{"compound": "NiSi(010) (clean surface, Pnma indexing, b = shortest axis)", "system": "Ta atom (bonded to 5 N) of intact adsorbed Ta(NMe2)5, coverage = 0.44/nm2", "method": "r2SCAN+rVV10", "remark": "the thin slab distorts; the surface is metastable, as it has a lower form; at best metastable, as a reacted form is lower", "length of the shortest tantalum–nitrogen bond [Å]": 1.94, "d_max(Ta–N) [Å]": 2.21, "z − z(top heavy atom of the adsorbate-free surface) [Å]": 3.7}
{"compound": "TaN(111)(Ta-terminated)/HfO2(001)/TaN(111)(Ta-terminated) supercell in short circuit, with HfO2 in the monoclinic P21/c phase", "system": "8 cation planes thick, clamped to the polar phase's lattice, twofold axis a along the polar phase's long axis, rock-salt TaN strained to fit the film, abrupt single-domain model", "method": "PBEsol on r2SCAN+rVV10 geometries", "remark": "not checked against measurements; an electrode reconstructed in the reference capacitor", "total energy of the capacitor minus that of its polar-film counterpart [meV per formula unit]": -17, "two-interface and field contribution to the energy versus the polar capacitor [J/m^2]": 0.35}
{"compound": "baddeleyite-type HfO2", "system": "substitutional aluminum on the hafnium site next to substitutional silicon on the hafnium site, charge 0, spin 1/2, about C1 symmetry, nucleus: Al with 6 O at 1.86 to 2.01 Å, part of the defect, 4.95 Å from the atom with the most spin", "method": "PBEsol on HSE06 geometries", "remark": "a lower, rearranged state exists; the isotropic part lacks core polarization", "isotropic hyperfine parameter a for ²⁷Al [MHz]": 0.46, "²⁷Al anisotropic hyperfine constant b (A∥ = a + 2b) [MHz]": 0.31}
{"compound": "MgO", "space_group": "Fm-3m", "system": "Sb on Mg's site, charge -1, no free-carrier scattering, 1e20 defects/cm³", "method": "HSE06 (partly with r2SCAN force constants) + T-matrix and Boltzmann transport", "remark": "the same calculation in r2SCAN missed its lab check on dopants that give free carriers; the defect's scattering is probably a little low; may not be converged in the phonon mesh", "lattice thermal conductivity reduction at room temperature [%]": 58, "Δ(1/κ) at room temperature [m K/kW]": 25}
{"compound": "4H-SiC", "system": "substitutional zirconium on the silicon site, 4H, Si(k) site, neutral charge state", "method": "HSE06 (partly with r2SCAN force constants) + T-matrix", "remark": "not checked against measurements; from a small supercell, whose images affect the defect strongly", "lowest phonon resonance frequency (sharp or broad resonance) in the scattering phase shifts [THz]": 4.1}
{"compound": "α-cristobalite SiO2(101) at a hydroxyl coverage of 4.9 nm⁻² (one OH per silanol Si)", "system": "reaction O-AlMe(OiPr)* + NH2 → O-AlMe(OCMe2)* + NH3 (hydrogen abstraction by a radical; following O-H* + AlMe2(OiPr) → O-AlMe(OiPr)* + CH4; the grafted Al is bonded to one O and one OH of the surface), 1.63 nm² surface cell", "method": "HSE06-D3(BJ)//r2SCAN+rVV10", "remark": "not checked against measurements; no other adsorption site was searched", "adsorption energy E_ads of the reactant (negative = exothermic) [eV]": -0.75}
{"compound": "an O vacancy in amorphous Ga-Sn-Zn oxide (Ga:Sn:Zn = 1:2:4)", "system": "mean over sites, Fermi level at the conduction band minimum, against ½O2", "method": "HSE06 (relaxed in HSE06)", "remark": "a learned potential made the glass; not checked against measurements", "energy of formation for charge state +2 [eV]": 3.42}
{"compound": "gaseous SiF3(hmds)", "system": "name: (bis(trimethylsilyl)amino)trifluorosilane", "method": "G0W0@ωB97X-D3(BJ)//ωB97X-D3(BJ)", "ionization energy of occupied level 19, counted from the highest, degenerate levels grouped [eV]": 17.7, "ionization energy of occupied level 20, counted from the highest, degenerate levels grouped [eV]": 17.8, "ionization energy of occupied level 21, counted from the highest, degenerate levels grouped [eV]": 19.7}
{"compound": "amorphous gallium zinc oxide with an atomic Ga:Zn ratio of 2:1", "system": "Ga atom (bonded to 4 O at 1.83 to 1.93 Å), pristine structure from quench run 6", "method": "r2SCAN with semicore states", "remark": "such values missed their lab check; a learned potential made the glass", "⁷¹Ga quadrupolar coupling constant C_Q [MHz]": 21.0}
{"compound": "CF2 adsorbed on bare α-Al2O3(1-102)", "system": "coverage 0.82 per nm², intact", "method": "RPBE-D3//r2SCAN+rVV10", "remark": "not checked against measurements; at best metastable, as a reacted form is lower in r2SCAN+rVV10; a bond of the surface opens", "E_ad (negative values indicate attraction to the surface) [eV]": -1.08}
{"compound": "amorphous indium gallium oxide with an atomic In:Ga ratio of 1:5", "system": "O atom (bonded to 3 Ga; 3.28 Å from the defect) at interstitial H (charge -1; as a hydroxyl; nearest metals Ga at 2.3 Å, Ga at 2.6 Å, In at 2.7 Å, Ga at 2.8 Å and Ga at 3.1 Å)", "method": "r²SCAN", "remark": "such values missed their lab check; a learned potential made the glass; metals trap two of the electrons, and in HSE06 such forms are almost never as stable as charge +1", "C_Q(¹⁷O) [MHz]": 4.77, "EFG asymmetry parameter η": 0.46}
{"compound": "amorphous SiOₓ with x = 1.5 (modelled as Si44O66)", "system": "reaction Si-O + HCl → Si-Cl + H-O of one molecule with one Si-O bond, at one 1.66 Å bond picked for a low transition state, with the attacked Si bonded to 3 O and 1 Si, and the leaving O to 2 Si at an angle of 121° to the bond, with the molecule beside it, before it reacts", "method": "r2SCAN+rVV10", "remark": "the glass is a bond-switching model", "leaving-group distance d(Si–O_lg) at the attacked Si [Å]": 1.68, "internuclear distance r between the attacked silicon and the chlorine of the attacking molecule [Å]": 3.46, "Cl(molecule)–H(transferred) distance [Å]": 1.31, "leaving O–transferred H separation [Å]": 1.78}